First-principles data

At the r²SCAN-D4//ωB97X-D3(BJ) level, the gas-phase dissociative ionization e⁻ + ZrCl2(NEt2) → ZrCl2 + NEt2⁺ (rearranged) + 2 e⁻ (remark: not checked against measurements) shows a 0 K thermochemical limit for the reaction of 9.20 eV.

According to B2GP-PLYP-D3(BJ)//ωB97X-D3(BJ), the reaction MoOCl(OH)(g) + e⁻ → MoCl(OH)⁺(g) + O(g) + 2e⁻ (remark: not checked against measurements) has a 0 K thermochemical limit for the reaction of 14.71 eV.

At the ωB97M-V//ωB97X-D3(BJ) level, the gas-phase dissociative ionization e⁻ + SiPh(OMe) → Si(OMe) + Ph⁺ + 2 e⁻ (remark: not checked against measurements) shows a 0 K thermochemical limit for the reaction of 11.83 eV.

According to PBE0-D3(BJ)//ωB97X-D3(BJ), the gas-phase dissociative ionization e⁻ + AlMe(NCO) → Al(NCO)⁺ + CH3 + 2 e⁻ (remark: not checked against measurements) has a 0 K thermochemical limit for the reaction of 10.65 eV.